r2SCAN+rVV10 predicts that a P atom (in Cl2P; bonded to 2 Cl, and to O of the surface) of reacted PCl3 (split into Cl2P (on Hf and O) and Cl (on Hf)) on hydroxylated monoclinic HfO2(-111), with 2.3 terminal OH and 2.3 bridging OH per nm² (coverage 0.76 per nm²) (remark: other products may be lower) has a smallest bond length d(P–Cl) of 2.11 Å, a longest P–Cl bond of 2.20 Å, a length of the P-O bond to the substrate of 1.54 Å and a height relative to the topmost heavy atom of the surface before adsorption of 1.5 Å.